DFT results

Formula	Space group	Theory	K_0 [GPa]
tetragonal ScMgIn2	P4/mmm	r2SCAN	65